{"formula": "As1 Cu1 In2 S2", "sg": "I4̄m2, tetragonal", "xc": "r²SCAN", "volume [Å³/atom]": 23.6}
{"formula": "S1 Te1 W1", "sg": "P6₃mc, hexagonal", "xc": "optB88-vdW", "volume [Å³/atom]": 22.2}